Simulation summary

At the ωB97X-D3(BJ) level, gaseous Ga(C2H5)(NH2)2 shows a dipole moment of 0.12 D.